- tetragonal Al3 Co4 Ge1 in P4/mmm: DFT (PBEsol) bulk modulus 192 GPa